Calculated properties

We ran r2SCAN+rVV10 + SOC on a vacancy of Se in free-standing monolayer SnSe (puckered) (remark: such values missed their lab check) and found that its transition level above valence band (+1/0) is 0.31 eV, its transition level below conduction band (+1/0) is 0.99 eV and its transition level relative to the vacuum level (+1/0) is -4.34 eV. When TiCl4 adsorbed on TiN(111), with a full layer of O in the places of the next N, and H on one O in three (0.93 nm² cell) is calculated with transition-state theory on optB88-vdW//r2SCAN+rVV10 (remark: not checked against measurements), the Arrhenius activation energy of molecular desorption (250 °C) is 0.87 eV, the log10 of the rate constant of molecular desorption in s⁻¹ (150 °C) is 7.4, the log10 of the rate constant of molecular desorption in s⁻¹ (250 °C) is 9.4, the log10 of the rate constant of molecular desorption in s⁻¹ (350 °C) is 10.7 and the log10 of the rate constant of molecular desorption in s⁻¹ (450 °C) is 11.6.